In2TeS (#69), under biaxial strain of +3% in the (010) plane
functional: DFT-PBEsol
E_strained − E_unstrained: 8.688 meV/atom
mean biaxial stress (tension positive): 1.666 GPa

Sr2SnZrO6 (#38), pressure: 4 GPa
functional: vdW-DF-C09
calculated VBM–CBM gap: 2.38 eV

PbCaZrRuO6 (F-43m)
functional: DFT-PBE
remark: doubtful
maximum site-projected spin moment: 1.079 μ_B

MgZr2O5 (#63), at the lattice parameters of MgTi2O5
functional: DFT-PBE
⟨d_NN⟩: 1.931 Å
mean distance between the zirconium site and the 6 closest atoms: 2.034 Å

pyrite-type HAlO2, relaxed from P213
functional: DFT-PBEsol
calculated VBM–CBM gap: 5.44 eV

CoPd5Br2, 2D form
functional: DFT-PBE
vacuum work function: 4.97 eV

Y2SiGeO7 (#8)
functional: MACE-MPA-0+D3(BJ) (machine-learned potential)
compression modulus: 128 GPa

nitratine (NaNO3) (R-3c)
functional: DFT (r2SCAN)
wavenumber of the lowest-lying optical phonon at the Brillouin zone centre (negative if imaginary): 64.27 1/cm
relative permittivity ε_r (electronic contribution, averaged over directions): 2.208
directionally averaged long-wavelength refractive index: 1.486
birefringence n_∥ − n_⊥ relative to the optic axis: -0.219
measured: refractive index = 1.5 (nitratine, at 589 nm, mean refractive index), size of the birefringence = 0.251 (soda-niter, single crystal, at 589 nm)

cubic perovskite PbZrO3
functional: DFT-PBE
remark: doubtful
E_f: -2.41 eV per atom

SnSi3C2Ge2 (Pm), at 10 GPa
functional: DFT (r2SCAN)
DOS near E_F (about ±0.2 eV): 0.184 states/eV per atom

SrPtSb (#187), under biaxial strain of +0.75% in the (0001) plane
functional: PBE+SOC
DOS near E_F (about ±0.2 eV): 0.492 states/eV per atom
mean carrier speed at the Fermi energy: 5.878 10⁵ m/s

NiZnO4 (#38)
functional: DFT (LDA)
E_f: -0.91 eV per atom

Co2Si (Pnma)
functional: DFT (r2SCAN)
net magnetic moment μ: 0.49 Bohr magnetons per atom

β-Si3N4 (#176), ε_[1-100] = +2%, uniaxial
functional: GFN1-xTB (tight binding)
calculated lowest direct band-gap energy E_dir: 5.037 eV
measured: unstrained Si3N4 (γ, spinel, Fd-3m): band gap = 5.05 eV (direct)

TbTiFe11C (Imm2)
functional: DFT-PBE
volume per atom: 12.5 A^3/atom

InAl3O6 (#146), under biaxial strain of -0.75% in the (10-10) plane
functional: PET-MAD-S 1.6+D3(BJ) (machine-learned potential)
E_strained − E_unstrained: 1.403 meV/atom
mean biaxial stress (tension positive): -3.244 GPa